Simulation summary

[GGA-PBEsol] monoclinic Li4Ca2MgSi2N6 (C2/m), Bi_Si defect, 1 in 4: substitutional energy = 7.49 eV
[optPBE-vdW] monoclinic ScIrO4 (P21/c), (001) face, 10.5 Å film: WF = 5.76 eV